Computed values

According to transition-state theory on optB88-vdW//r²SCAN+rVV10, the reaction C-H* + RuO4 → C-(RuO4·H)* at a full inhibitor layer of HCOOH (bound by HCOOH + OH* → CHO2* + H2O; 1.4 per nm²) on methylated amorphous SiO2 (a model of SiOCH), with 2.8 Si-CH3 and 1.4 OH per nm² (1.45 nm² cell, gas at 10 Pa) (remark: not checked against measurements; one patch of a glass that a learned potential made; the slab may have a lower form; with estimated vibrations) has a log10 of the rate constant of the reaction from the adsorbed state in s⁻¹ (250 °C) of -0.3.
At the transition-state theory on rev-vdW-DF2//r²SCAN+rVV10 level, the reaction OH* + SiMe3(NHSiMe3) → hmds* + H2O (SiMe3(NHSiMe3) = hexamethyldisilazane) on amorphous HfO2 with 6.7 OH per nm² (1.19 nm² cell, gas at 10 Pa) (remark: this method missed its lab check on sticking probabilities; one patch of a glass that a learned potential made; with estimated vibrations) shows a log10 of the rate constant of the reaction from the adsorbed state in s⁻¹ (250 °C) of 2.0.